We ran transition-state theory on HSE06-D3(BJ)//r²SCAN+rVV10 on the reaction O-H* + MoCl5 → O-MoCl4* + HCl on α-cristobalite SiO2(101) with 4.9 single silanols per nm² (1.63 nm² cell, gas at 10 Pa) (remark: r2SCAN+rVV10 missed its lab check on sticking probabilities; a higher saddle may lie on the way; includes a surface proton's move) and found that its Arrhenius parameter E_a for the rate constant from the adsorbed state at 250 °C is 0.02 eV and its log10 k_fwd (k_fwd in s⁻¹, adsorbed reactant) at 250 °C is 12.4.